crystal & space group & theory & result \\
\hline
Co3AlSi5 & C2/c, #15 & r2SCAN & principal EFG component Vzz at the Al site -0.10 ×10²¹ V/m²; ηQ(Al) 0.32; Al quadrupolar coupling constant CQ (absolute value) 0.355 MHz; Al NQR frequency ν_NQR (highest line) 0.104 MHz \\
ordered Sn0.5Ge0.5S & Pmm2, #25 & r2SCAN & principal EFG component Vzz at the Sn site 5.52 ×10²¹ V/m²; ηQ(Sn) 0.50; principal EFG component Vzz at the Ge site 4.16 ×10²¹ V/m²; ηQ(Ge) 0.84; Ge quadrupolar coupling constant CQ (absolute value) 19.7 MHz; Ge NQR frequency ν_NQR (highest line) 3.09 MHz \\
Au2CuGa & P4/mmm & r2SCAN & principal EFG component Vzz at the Cu site -1.30 ×10²¹ V/m²; ηQ(Cu) 0.00; Cu quadrupolar coupling constant CQ (absolute value) 6.89 MHz; Cu NQR frequency ν_NQR (highest line) 3.45 MHz; principal EFG component Vzz at the Ga site 1.60 ×10²¹ V/m²; ηQ(Ga) 0.00 \\
Cs2Rb3NaCl6 & C2/m & r2SCAN+rVV10 & principal EFG component Vzz at the Cs site 3.81 ×10²¹ V/m²; ηQ(Cs) 0.22; Cs quadrupolar coupling constant CQ (absolute value) 0.316 MHz; Cs NQR frequency ν_NQR (highest line) 0.067 MHz; principal EFG component Vzz at the Na site -0.28 ×10²¹ V/m²; ηQ(Na) 0.39 \\
Sc2RhAl & P4/mmm, #123 & r2SCAN & principal EFG component Vzz at the Al site -0.07 ×10²¹ V/m²; ηQ(Al) 0.00; Al quadrupolar coupling constant CQ (absolute value) 0.252 MHz; Al NQR frequency ν_NQR (highest line) 0.076 MHz \\
C14H24AuKN2O6S2 & P-1 & r2SCAN+rVV10 & principal EFG component Vzz at the K site 2.15 ×10²¹ V/m²; ηQ(K) 0.74; K quadrupolar coupling constant CQ (absolute value) 3.14 MHz; K NQR frequency ν_NQR (highest line) 1.71 MHz; principal EFG component Vzz at the N site -6.46 ×10²¹ V/m²; ηQ(N) 0.31 \\
SrLa2Zn2Ga2 & R-3m, #166 & r2SCAN & principal EFG component Vzz at the Ga site -0.39 ×10²¹ V/m²; ηQ(Ga) 0.00; Ga quadrupolar coupling constant CQ (absolute value) 1.61 MHz; Ga NQR frequency ν_NQR (highest line) 0.804 MHz \\
AsP2BrO8 & C2/m & r2SCAN & principal EFG component Vzz at the As site -3.05 ×10²¹ V/m²; ηQ(As) 0.44; As quadrupolar coupling constant CQ (absolute value) 22.9 MHz; As NQR frequency ν_NQR (highest line) 11.8 MHz; principal EFG component Vzz at the P site -3.60 ×10²¹ V/m²; ηQ(P) 0.42 \\
CrNbF6 & P-1, #2 & r2SCAN+U & principal EFG component Vzz at the Cr site -5.28 ×10²¹ V/m²; ηQ(Cr) 0.23; Cr quadrupolar coupling constant CQ (absolute value) 19.2 MHz; Cr NQR frequency ν_NQR (highest line) 9.66 MHz; principal EFG component Vzz at the Nb site 4.62 ×10²¹ V/m²; ηQ(Nb) 0.11 \\
CrPd9Sn2 & P4/mmm & r2SCAN & principal EFG component Vzz at the Cr site 0.50 ×10²¹ V/m²; ηQ(Cr) 0.00; Cr quadrupolar coupling constant CQ (absolute value) 1.82 MHz; Cr NQR frequency ν_NQR (highest line) 0.912 MHz; principal EFG component Vzz at the Sn site -0.38 ×10²¹ V/m²; ηQ(Sn) 0.00 \\
Ta3VSe6 & P6322 & r2SCAN & principal EFG component Vzz at the V site 1.30 ×10²¹ V/m²; ηQ(V) 0.06; V quadrupolar coupling constant CQ (absolute value) 1.64 MHz; V NQR frequency ν_NQR (highest line) 0.351 MHz; principal EFG component Vzz at the Se site 4.64 ×10²¹ V/m²; ηQ(Se) 0.22 \\
RaPa2N4 & Fd-3m, #227 & r2SCAN & principal EFG component Vzz at the Ra site 0.00 ×10²¹ V/m²; principal EFG component Vzz at the Pa site -83.0 ×10²¹ V/m²; ηQ(Pa) 0.00; principal EFG component Vzz at the N site -0.30 ×10²¹ V/m²; ηQ(N) 0.00; N quadrupolar coupling constant CQ (absolute value) 0.149 MHz \\
Sr2Pt4AgGa3 & P-4m2, #115 & r2SCAN & principal EFG component Vzz at the Sr site 3.25 ×10²¹ V/m²; ηQ(Sr) 0.40; Sr quadrupolar coupling constant CQ (absolute value) 23.9 MHz; Sr NQR frequency ν_NQR (highest line) 3.94 MHz; principal EFG component Vzz at the Ag site 1.07 ×10²¹ V/m²; ηQ(Ag) 0.00 \\
RaAu2F12 & P-4m2, #115 & r2SCAN+rVV10 & principal EFG component Vzz at the Ra site -6.23 ×10²¹ V/m²; ηQ(Ra) 0.00 \\
BaIrPd2In4 & R-3m & r2SCAN & principal EFG component Vzz at the Ba site 1.45 ×10²¹ V/m²; ηQ(Ba) 0.00; Ba quadrupolar coupling constant CQ (absolute value) 8.28 MHz; Ba NQR frequency ν_NQR (highest line) 4.14 MHz; principal EFG component Vzz at the Pd site -1.32 ×10²¹ V/m²; ηQ(Pd) 0.00 \\
Sr6Pd3Zn & P21/m, #11 & r2SCAN & principal EFG component Vzz at the Zn site -4.06 ×10²¹ V/m²; ηQ(Zn) 0.08; Zn quadrupolar coupling constant CQ (absolute value) 12.0 MHz; Zn NQR frequency ν_NQR (highest line) 3.59 MHz \\
Cs2RbTiCl6 & C2/m, #12 & r2SCAN+U+rVV10 & principal EFG component Vzz at the Cs site -3.34 ×10²¹ V/m²; ηQ(Cs) 0.22; Cs quadrupolar coupling constant CQ (absolute value) 0.277 MHz; Cs NQR frequency ν_NQR (highest line) 0.059 MHz; principal EFG component Vzz at the Rb site 0.50 ×10²¹ V/m²; ηQ(Rb) 0.38 \\
MnCo4In & F-43m, #216 & r2SCAN & principal EFG component Vzz at the Mn site 0.00 ×10²¹ V/m²; principal EFG component Vzz at the Co site -3.67 ×10²¹ V/m²; ηQ(Co) 0.00; Co quadrupolar coupling constant CQ (absolute value) 37.2 MHz; Co NQR frequency ν_NQR (highest line) 7.98 MHz; principal EFG component Vzz at the In site 0.00 ×10²¹ V/m² \\
K2CuBr2Cl2 & Fmmm, #69 & r2SCAN+U+rVV10 & principal EFG component Vzz at the K site 0.39 ×10²¹ V/m²; ηQ(K) 0.96; K quadrupolar coupling constant CQ (absolute value) 0.572 MHz; K NQR frequency ν_NQR (highest line) 0.327 MHz; principal EFG component Vzz at the Cu site -6.23 ×10²¹ V/m²; ηQ(Cu) 0.13 \\
RbTlMoBr6 & P-31c, #163 & r2SCAN+U+rVV10 & principal EFG component Vzz at the Mo site -0.111 ×10²¹ V/m²; ηQ(Mo) 0.00; Mo quadrupolar coupling constant CQ (absolute value) 0.059 MHz; Mo NQR frequency ν_NQR (highest line) 0.018 MHz; principal EFG component Vzz at the Br site -22.5 ×10²¹ V/m²; ηQ(Br) 0.72 \\
CrZrVO6 & P42nm, #102 & r2SCAN+U & principal EFG component Vzz at the Cr site 2.54 ×10²¹ V/m²; ηQ(Cr) 0.43; Cr quadrupolar coupling constant CQ (absolute value) 9.22 MHz; Cr NQR frequency ν_NQR (highest line) 4.75 MHz; principal EFG component Vzz at the Zr site 5.85 ×10²¹ V/m²; ηQ(Zr) 0.21 \\
Na4HgI4 & I4/m, #87 & r2SCAN+rVV10 & principal EFG component Vzz at the Na site 0.51 ×10²¹ V/m²; ηQ(Na) 0.15; Na quadrupolar coupling constant CQ (absolute value) 1.29 MHz; Na NQR frequency ν_NQR (highest line) 0.648 MHz; principal EFG component Vzz at the I site -2.65 ×10²¹ V/m²; ηQ(I) 0.12 \\
Ba2PdRuO6 & I4/m, #87 & r2SCAN & principal EFG component Vzz at the Ba site -4.94 ×10²¹ V/m²; ηQ(Ba) 0.01; Ba quadrupolar coupling constant CQ (absolute value) 28.2 MHz; Ba NQR frequency ν_NQR (highest line) 14.1 MHz; principal EFG component Vzz at the Ru site -4.81 ×10²¹ V/m²; ηQ(Ru) 0.06 \\
Ba3SiN3 & Cmce, #64 & r2SCAN+rVV10 & principal EFG component Vzz at the Si site 2.54 ×10²¹ V/m²; ηQ(Si) 0.55 \\